DFT results

When Zr single atom on defective free-standing 1H-MoSe₂ monolayer with one missing Mo atom (at its deepest site) is calculated with r2SCAN+rVV10, the distance from the sheet's mid-plane is 0.00 Å, the atoms-in-molecules (AIM) charge on Zr is 1.81 e, the Hirshfeld spin population of Zr, N↑ − N↓ is 0.20 μ_B, the total spin moment M_tot is 2 μ_B, the nearest-neighbour Zr–Se distance is 2.63 Å and the nearest-neighbour Zr–Mo distance is 3.32 Å.

We ran r2SCAN+rVV10 on one Re atom on suspended single-layer 1T-HfSe₂ with a closest-spaced pair of V_Se, one per face (at the transition state for passing through) and found that its distance from the sheet's mid-plane is 0.86 Å, its atoms-in-molecules (AIM) charge on Re is -0.84 e, its nearest-neighbour Re–Hf distance is 2.42 Å, its nearest-neighbour Re–Se distance is 2.67 Å and its structural deformation energy of the sheet is 1.58 eV.

We ran r2SCAN+rVV10 on one He atom on free-standing monolayer 1H-MoS2 with a vacancy of one Mo and all its six S neighbours (at the transition state for passing through) and found that its distance from the midplane of the sheet is 0.01 Å, its in-plane offset d∥ relative to the defect center is 0.00 Å, its partial charge on He (Bader) is -0.06 e, its closest He···Mo contact distance between guest and sheet is 3.14 Å, its aperture widening (avg. in-plane shift of nearest atoms away from guest) is 0.04 Å and its maximum atomic displacement Δr_max within the membrane is 0.08 Å.

We ran r2SCAN+rVV10 on one Y atom on free-standing monolayer 1H-MoS2 with Re in place of one Mo (at the transition state for passing through) and found that its distance from the sheet's mid-plane is 0.59 Å, its atoms-in-molecules (AIM) charge on Y is 1.69 e, its Hirshfeld spin population of Y, N↑ − N↓ is 0.00 μ_B, its total spin moment M_tot is 0.0 μ_B, its nearest-neighbour Y–S distance is 2.43 Å and its nearest-neighbour Y–Re distance is 2.59 Å.

When one He atom on free-standing graphene with a divacancy whose 4 rim atoms each carry one H (at the transition state for passing through) is calculated with r2SCAN+rVV10, the distance from the midplane of the sheet is 0.00 Å, the in-plane offset d∥ relative to the defect center is 0.00 Å, the partial charge on He (Bader) is -0.04 e, the closest He···H contact distance between guest and sheet is 1.70 Å, the closest He···C contact distance between guest and sheet is 2.16 Å and the pore dilation, mean in-plane movement of the nearest H atoms away from the guest is 0.15 Å.